First-principles data

Zr12Co15Al32 (P4/mmm) / DFT-r2SCAN / enthalpy of formation -0.56 eV per atom